Computed values

formula & system & method & remark & result \\
\hline
adsorbed layer of Al atoms on Ru(0001) & slab area 1.02 × 10⁻¹⁴ cm² per cell & rev-vdW-DF2 & not checked against measurements & mean formation energy per adsorbate (1.0 per nm², against Al(s)) -0.83 eV; mean formation energy per adsorbate (9.8 per nm², against Al(s)) -1.15 eV; mean formation energy per adsorbate (11.8 per nm², against Al(s)) -1.15 eV; mean formation energy per adsorbate (13.8 per nm², against Al(s)) -1.09 eV; mean formation energy per adsorbate (15.7 per nm², against Al(s)) -0.99 eV \\
an adlayer of atomic C on Si-terminated MnP-type RhSi(011) (axes b < a < c) & 1.58 nm² cell & r²SCAN+rVV10//rev-vdW-DF2 & not checked against measurements & mean formation energy per adsorbate (0.6 per nm², against CH4(g) and H2(g)) 3.09 eV; mean formation energy per adsorbate (2.5 per nm², against CH4(g) and H2(g)) 3.04 eV \\
CN adlayer/ε-TaN(10-11) (N-terminated) & slab area 1.12 × 10⁻¹⁴ cm² per cell & optB88-vdW//rev-vdW-DF2 & not checked against measurements & mean formation energy per adsorbate (0.9 per nm², against CH4(g), NH3(g) and H2(g)) 0.74 eV; mean formation energy per adsorbate (1.8 per nm², against CH4(g), NH3(g) and H2(g)) 0.79 eV; mean formation energy per adsorbate (3.6 per nm², against CH4(g), NH3(g) and H2(g)) 0.94 eV; mean formation energy per adsorbate (4.5 per nm², against CH4(g), NH3(g) and H2(g)) 1.23 eV; mean formation energy per adsorbate (5.4 per nm², against CH4(g), NH3(g) and H2(g)) 1.42 eV; mean formation energy per adsorbate (7.1 per nm², against CH4(g), NH3(g) and H2(g)) 1.83 eV \\
an adlayer of TiCp on Al-terminated γ-TiAl(110) & 1.37 nm² cell & optB88-vdW//rev-vdW-DF2 & not checked against measurements; the program warned about an electronic state & mean formation energy per adsorbate (1.5 per nm², against Ti(s), CH4(g) and H2(g)) 3.68 eV \\